Q: What does HSE06 hybrid DFT give for Zr_Lu in lutetium disilicate (space group C2/m, monoclinic)?
A: The emission FWHM at 300 K for hole capture in charge state 0 is 0.73 eV.

Q: What does r2SCAN+rVV10 with HSE06 band edges give for Li vacancy in Cs2LiScCl6 (space group R-3m) (remark: further charges may be stable)?
A: The emission linewidth at 300 K for electron capture by the 0 charge state is 0.72 eV.

Q: What does r2SCAN with HSE06 band edges give for N_Se in OsSbSe (space group P2₁/c, monoclinic) (remark: further charges may be stable)?
A: The emission linewidth at 300 K for electron capture by the 0 charge state is 0.32 eV.

Task: estimate the r2SCAN with HSE06 band edges result for O vacancy in MgO (space group Fm-3m) (remark: further charges may be stable).
Answer: emission FWHM at 300 K for hole capture in charge state 0 0.72 eV